Compound  Symmetry  System  Method  Remark  CBM depth below vacuum [eV]  observed
GeBiSbTe4  R3m, rhombohedral  ultrathin sheet, 2 layers  HSEsol  doubtful  4.36  -
InAlPSb(11-20) surface  P3m1, trigonal  6.4 Å film  DFT (PBE)  -  4.59  -
GaAl2Sb3(11-20) surface  P3m1, trigonal  4.3 Å film  HSE06 hybrid DFT  -  3.50  -
rutile-type SiO2(100) surface  -  10.6 Å film  DFT-LDA  -  4.19  SiO2 (amorphous): electron affinity = 0.9 eV (300 K, approximate)
HfSiTe4(110) surface  Cmc2_1, orthorhombic  11.4 Å film  LAK  -  4.15  -
wurtzite GaAs(10-10) surface  -  10.6 Å film  DFT-LDA  -  4.40  GaAs (F-43m): electron affinity = 4.07 eV (300 K)
Ge3Si(100) surface  C2/m, monoclinic  13.0 Å film, hydrogen-capped  HSE06@PBE  -  3.38  -
CsI(001) surface  Fm-3m, cubic  11.7 Å film  r2SCAN+D4  -  1.13  CsI (Pm-3m): electron affinity = 0.1 eV